A substitutional arsenic impurity at the germanium site (next to 6 Li) in hexagonal Li2SrHfGe2 (P-62m, hexagonal) (1 in 12) was studied in RPBE (remark: doubtful: it includes the strain energy of another functional's geometry), where its substitution energy equals -0.91 eV.
Within optB86b-vdW, Pb substituting for Sc in Sc2InN3 (Immm) (1 in 10) (remark: doubtful: it includes the strain energy of another functional's geometry) is found to have a substitution energy of 7.16 eV.
Within DFT (PBEsol), a substitutional lead impurity at the lithium site (site 2 of 2) in m-lithium metazirconate (1 in 12) (remark: doubtful: it includes the strain energy of another functional's geometry) is found to have a substitution energy of 6.25 eV.
Within DFT (PBEsol), a substitutional antimony impurity at the tin site (site 1 of 2) in monoclinic Sn2Si3GeN8 (Pm, monoclinic) (1 in 4) is found to have a substitution energy of 1.70 eV.
A substitutional cobalt impurity at the palladium site in cubic Laves phase SrPd2 (Fd-3m, cubic) (1 in 16) was studied in MACE-MPA-0 (machine-learned potential), where its substitution energy equals 1.31 eV.
Sb substituting for Zr in Ba2TiZrO6 (Fm-3m) (1 in 4) was studied in MACE-MPA-0 (machine-learned potential), where its substitution energy equals 6.13 eV.
Within DFT-LDA, Bi substituting for Sn (site 1 of 2) in ZrAg5Sn2 (Pmm2) (1 in 8) (remark: doubtful: it includes the strain energy of another functional's geometry) is found to have a substitution energy of 0.77 eV.
Within vdW-DF-cx, a substitutional tin impurity at the germanium site in tetragonal WGeSi (I4mm, tetragonal) (1 in 9) (remark: doubtful: it includes the strain energy of another functional's geometry) is found to have a substitution energy of 1.05 eV.
P substituting for S in MgCdSSe (R3m) (1 in 7) was studied in vdW-DF-C09 (remark: doubtful: it includes the strain energy of another functional's geometry), where its substitution energy equals 2.96 eV.
Cd substituting for Al in GaAlAsSb (P3m1) (1 in 9) was studied in SevenNet-l3i5 (machine-learned potential), where its substitution energy equals 0.52 eV.
A substitutional antimony impurity at the sulfur site (next to 3 Ta) in trigonal MoTaS2Se2 (P3m1, trigonal) (1 in 8) was studied in rev-vdW-DF2 (remark: doubtful: it includes the strain energy of another functional's geometry), where its substitution energy equals 2.61 eV.
Within vdW-DF-C09, a substitutional silicon impurity at the aluminum site (6-fold site) in theta-aluminium oxide (1 in 12) (remark: doubtful: it includes the strain energy of another functional's geometry) is found to have a substitution energy of 4.54 eV.
Within AM05, a substitutional gold impurity at the platinum site (12-fold site) in tetragonal Pt5HgP (P4/mmm, tetragonal) (1 in 20) (remark: doubtful: it includes the strain energy of another functional's geometry) is found to have a substitution energy of -0.01 eV.
Within DFT (PBEsol), a substitutional bismuth impurity at the niobium site in rhombohedral Li2NbOsO6 (R-3, rhombohedral) (1 in 4) is found to have a substitution energy of 6.35 eV.
Bi substituting for Ti in TiSnSe4 (P3m1) (1 in 4) was studied in MACE-MPA-0+D3(BJ) (machine-learned potential), where its substitution energy equals 2.55 eV.
Within DFT (PBE), a substitutional titanium impurity at the aluminum site in trigonal BaAlSiH (P3m1, trigonal) (under +0.5% of biaxial strain in the (0001) plane (on the ordered crystal's own axes), 1 in 9) (remark: doubtful) is found to have a substitution energy of 1.04 eV.